Computed values

PBE gives MgCd3Zn2O6 [P3m1] (+2.25% shear strain between [11-20] and [1-100]) an average distance from each atom to its closest neighbor of 2.060 Å, a minimum first-shell coordination distance d_min of Cd of 2.182 Å and a longest center-to-vertex distance in the Cd coordination polyhedron of 2.240 Å.

PBE predicts that a sheet of TaSe2 has an average distance from each atom to its closest neighbor of 2.613 Å, a thickness between the outermost atoms of 3.355 Å, a cell parameter a of 3.471 Å and an average distance from the Ta site to its 6 nearest neighbors of 2.613 Å.

PBEsol predicts that ScVSi2 [Pmc21] (+4.5% uniaxial strain along [001], other dimensions held) has an average distance from each atom to its closest neighbor of 2.503 Å, a minimum first-shell coordination distance d_min of V of 2.628 Å and a longest center-to-vertex distance in the V coordination polyhedron of 2.795 Å.

LDA gives a two-dimensional (2D) nanosheet of S1 Se1 Sn1 (fixed WSSe cell) an average distance from each atom to its closest neighbor of 2.614 Å, a thickness between the outermost atoms of 3.846 Å and an average distance from the Sn site to its 6 nearest neighbors of 2.668 Å.

PBEsol gives Al2 As1 P1 [P3m1] (+1.2% [1-100]/[0001] shear strain) an average distance from each atom to its closest neighbor of 2.394 Å, a minimum first-shell coordination distance d_min of As of 2.429 Å and a longest center-to-vertex distance in the As coordination polyhedron of 2.463 Å.

PBE gives As1 Bi1 In3 P1 [Pm] (+1.6% equibiaxial strain in (001), other strain components zero) an average distance from each atom to its closest neighbor of 2.707 Å, a minimum first-shell coordination distance d_min of Bi of 2.905 Å and a longest center-to-vertex distance in the Bi coordination polyhedron of 2.931 Å.

PBE gives cubic strontium titanium oxide (+2% equibiaxial strain in (001), other strain components zero) an average distance from each atom to its closest neighbor of 2.155 Å, a minimum first-shell coordination distance d_min of Sr of 2.815 Å and a longest center-to-vertex distance in the Sr coordination polyhedron of 2.843 Å.

PBE predicts that a two-dimensional (2D) nanosheet of tin zirconium fluoride (SnZrF6) (+0.5% in-plane biaxial strain) has an average distance from each atom to its closest neighbor of 2.082 Å, a thickness between the outermost atoms of 4.408 Å, a minimum first-shell coordination distance d_min of Zr of 2.052 Å and a longest center-to-vertex distance in the Zr coordination polyhedron of 2.252 Å.

PBEsol predicts that VWO5 [I4mm] (on the lattice of HfWO5) has an average distance from each atom to its closest neighbor of 1.906 Å and an average distance from the V site to its 5 nearest neighbors of 1.939 Å.

PBE gives a two-dimensional (2D) nanosheet of SbI3 (antimony triiodide) an average distance from each atom to its closest neighbor of 3.059 Å, a thickness between the outermost atoms of 3.579 Å, a cell parameter a of 7.661 Å and an average distance from the Sb site to its 6 nearest neighbors of 3.059 Å.

PBEsol predicts that C6 Si5 Ti1 [P3m1] (+1% strain along the [11-20] axis, no transverse cell relaxation) has an average distance from each atom to its closest neighbor of 1.905 Å, a minimum first-shell coordination distance d_min of Ti of 1.982 Å and a longest center-to-vertex distance in the Ti coordination polyhedron of 2.062 Å.

PBE gives tetragonal hafnium dioxide (+3% [100]/[001] shear strain) an average distance from each atom to its closest neighbor of 2.057 Å, a minimum first-shell coordination distance d_min of O of 2.054 Å and a longest center-to-vertex distance in the O coordination polyhedron of 2.071 Å.

PBEsol predicts that lead tin titanium oxide (Pb2SnTiO6) [Fm-3m] (-2.25% equibiaxial strain in (001), other strain components zero) has an average distance from each atom to its closest neighbor of 2.095 Å, a minimum first-shell coordination distance d_min of Pb of 2.762 Å and a longest center-to-vertex distance in the Pb coordination polyhedron of 2.795 Å.

PBEsol gives wurtzite aluminum nitride (+0.75% [0001]/[1-100] shear strain) an average distance from each atom to its closest neighbor of 1.890 Å, a minimum first-shell coordination distance d_min of N of 1.890 Å and a longest center-to-vertex distance in the N coordination polyhedron of 1.904 Å.

PBEsol gives Ge2 Si2 Ta1 W1 [C2/m] (+3% equibiaxial strain in (010), other strain components zero) an average distance from each atom to its closest neighbor of 2.721 Å, a minimum first-shell coordination distance d_min of Si of 2.717 Å and a longest center-to-vertex distance in the Si coordination polyhedron of 2.829 Å.

PBE+D3(BJ) predicts that hafnium zirconium tin selenide (HfZrSnSe6) [P3m1] (fixed HfZrSnS6 cell) has an average distance from each atom to its closest neighbor of 2.648 Å and an average distance from the Se site to its 3 nearest neighbors of 2.648 Å.

r2SCAN+D3(BJ) gives HgBr2 (mercury(II) bromide) [P42/nmc] (-3% equibiaxial strain in (001), other strain components zero) an average distance from each atom to its closest neighbor of 2.634 Å, a minimum first-shell coordination distance d_min of Hg of 2.634 Å and a longest center-to-vertex distance in the Hg coordination polyhedron of 2.634 Å.

PBE predicts that In3GaSb4 [R3m] (+2.25% uniaxial strain along [0001], other dimensions held) has an average distance from each atom to its closest neighbor of 2.831 Å, a minimum first-shell coordination distance d_min of In of 2.863 Å and a longest center-to-vertex distance in the In coordination polyhedron of 2.912 Å.

rev-vdW-DF2 predicts that GeSe [Pnma] (on the lattice of GeS) (remark: doubtful) has an average distance from each atom to its closest neighbor of 2.533 Å.

PBEsol gives manganese nickel selenide (MnNiSe2) [P-3m1] (fixed FeNiSe2 cell) an average distance from each atom to its closest neighbor of 2.427 Å and an average distance from the Mn site to its 8 nearest neighbors of 2.484 Å.

PBEsol gives InGaAl2N4 [P-42m] (+6.75% shear strain between [110] and [001]) an average distance from each atom to its closest neighbor of 1.930 Å, a minimum first-shell coordination distance d_min of Al of 1.893 Å and a longest center-to-vertex distance in the Al coordination polyhedron of 1.937 Å.

PBEsol predicts that Ge1 Si1 [P63/mmc] (+2.4% strain along the [11-20] axis, no transverse cell relaxation) has an average distance from each atom to its closest neighbor of 2.383 Å, a minimum first-shell coordination distance d_min of Ge of 2.415 Å and a longest center-to-vertex distance in the Ge coordination polyhedron of 2.488 Å.

PBEsol gives YCu [Pm-3m] (on the lattice of YRh) an average distance from each atom to its closest neighbor of 2.929 Å and an average distance from the Cu site to its 8 nearest neighbors of 2.929 Å.

PBEsol gives C1 Ga1 Ge1 Ta1 [R3m] (fixed GaVCGe cell) an average distance from each atom to its closest neighbor of 2.041 Å and a mean first-shell distance ⟨R⟩ for the Ta site of 1.943 Å.

r²SCAN predicts that C2 Hf1 N6 Nb7 [Pmm2] (-3.6% equibiaxial strain in (100), other strain components zero) has an average distance from each atom to its closest neighbor of 2.135 Å, a minimum first-shell coordination distance d_min of Nb of 2.129 Å and a longest center-to-vertex distance in the Nb coordination polyhedron of 2.213 Å.

r²SCAN predicts that mercury antimonide (Hg3Sb2) [Pn-3m] (fixed Cd3Sb2 cell) has an average distance from each atom to its closest neighbor of 2.929 Å and an average distance from the Hg site to its 4 nearest neighbors of 2.929 Å.

PBEsol predicts that TaGe2 (tantalum digermanide) [I4/mmm] (+3% strain along the [100] axis, no transverse cell relaxation) has an average distance from each atom to its closest neighbor of 2.763 Å, a minimum first-shell coordination distance d_min of Ge of 2.756 Å and a longest center-to-vertex distance in the Ge coordination polyhedron of 2.844 Å.

r²SCAN predicts that tungsten molybdenum carbide (W4MoC5) [Cm] (-3% strain along the [010] axis, no transverse cell relaxation) has an average distance from each atom to its closest neighbor of 2.176 Å, a minimum first-shell coordination distance d_min of W of 2.174 Å and a longest center-to-vertex distance in the W coordination polyhedron of 2.197 Å.

PBE gives Ge2 Hf1 Nb1 O8 [P-4m2] (fixed HfNbTi2O8 cell) an average distance from each atom to its closest neighbor of 1.957 Å and an average distance from the Ge site to its 4 nearest neighbors of 1.962 Å.

PBE gives a sheet of NbMoS4 (+2% biaxial strain in its plane) an average distance from each atom to its closest neighbor of 2.445 Å, a thickness between the outermost atoms of 3.081 Å, a minimum first-shell coordination distance d_min of Nb of 2.471 Å and a longest center-to-vertex distance in the Nb coordination polyhedron of 2.498 Å.

PBEsol predicts that tungsten molybdenum tantalum nitride (W2MoTaN4) [P3m1] (-3.6% strain along the [1-100] axis, no transverse cell relaxation) has an average distance from each atom to its closest neighbor of 2.128 Å, a minimum first-shell coordination distance d_min of Ta of 2.202 Å and a longest center-to-vertex distance in the Ta coordination polyhedron of 2.239 Å.

r²SCAN predicts that barium scandium tantalum oxide (Ba2ScTaO6) [Pmm2] (+3% strain along the [100] axis, no transverse cell relaxation) has an average distance from each atom to its closest neighbor of 2.171 Å, a minimum first-shell coordination distance d_min of Ba of 2.793 Å and a longest center-to-vertex distance in the Ba coordination polyhedron of 3.091 Å.